crystal	case	functional	remark	distance from Al to its nearest bonded Ru neighbour [Å]	maximum Al–Ru bond length [Å]	shortest Al-Al bond distance [Å]	largest bonded Al–Al distance [Å]	distance from surface Al to the bonded Cl atom of the adsorbate [Å]
clean RuAl(110)	surface Al atom (bonded to 6 Ru and 4 Al, and to Cl of the adsorbate; level with the adsorbate-free surface's top heavy atom) beside reacted SiH3Cl (split into SiH (on Ru), 2 × H (on Ru) and Cl (on Al and Ru)), coverage = 1.00/nm2	r2SCAN+rVV10	other products may be lower	2.54	2.66	2.91	3.00	2.43